Calculated properties

Compound, System, Functional, Remark, Result
amorphous oxide of In and Zn in the atomic ratio 2:1, "O atom (neighbours Zn at 1.98 Å (which has 4 O), In at 2.10 Å (6 O), Zn at 2.11 Å (5 O), In at 2.15 Å (7 O)), melt-quench model no. 4, without defects", LAK ΔSCF on r2SCAN geometries, not checked against measurements; a learned potential made the glass, O 1s core-level binding energy shift relative to the O average in the defect-free film -0.28 eV
clean Si(111)-2×2 with adatoms, "reaction SiCl4(g) → SiCl3* + Cl* (dissociative adsorption; SiCl3 goes to the Si rest atom and Cl to the Si adatom) at an adatom and the nearest rest atom (bare Si and bare Si), 1.54 nm² cell", HSE06-D3(BJ)//r2SCAN+rVV10, "its k-points omit Γ, so the gap may be too wide", calculated thin-slab band gap including surface states before the reaction 1.11 eV; energy of the slab's highest occupied state with respect to vacuum prior to reaction -5.26 eV; vacuum-aligned lowest empty level of the slab before the surface reaction -4.16 eV; calculated thin-slab E_g including surface states in the adsorbed-product state 1.01 eV
SiH3CH3 on the Co/Si-terminated (100) surface of CoSi at an initial CH3 coverage of 6.8 nm⁻², A = 1.17 nm², r2SCAN+rVV10//rev-vdW-DF2, the same calculation in rev-vdW-DF2 missed its lab check on clean surfaces; the slab's lower magnetic state isn't used, energy of adsorption (negative = exothermic) -0.58 eV
gaseous BCl(OEt), name: chloro(ethoxo)boron, G0W0@ωB97X-D3(BJ)//ωB97X-D3(BJ), not checked against measurements, "binding energy of occupied level 13, counted from the highest, with levels of like energy grouped 17.0 eV; binding energy of occupied level 14, counted from the highest, with levels of like energy grouped 18.4 eV; binding energy of occupied level 15, counted from the highest, with levels of like energy grouped 21.5 eV; binding energy of occupied level 16, counted from the highest, with levels of like energy grouped 25.0 eV; binding energy of occupied level 17, counted from the highest, with levels of like energy grouped 25.7 eV; binding energy of occupied level 18, counted from the highest, with levels of like energy grouped 32.5 eV"